When NH2 adsorbed on the Ru(0001) surface precovered with 5.9 × 10^14 CH3/cm² (surface cell area 1.02 nm²) is calculated with rev-vdW-DF2, the adsorbate net charge from Bader charge analysis is -0.38 e, the ΔWF on adsorption is 0.10 eV and the highest-frequency harmonic mode of the adsorbate is 3415 1/cm.